Computed values

* Na₃LiS₄ [Amm2]: SevenNet-0 (machine-learned potential) (remark: doubtful: it relaxed to a cell whose proportions differ from the given one's by over 8%) lowest Γ-point phonon frequency excluding acoustic modes (imaginary reported as negative) -34.69 cm^-1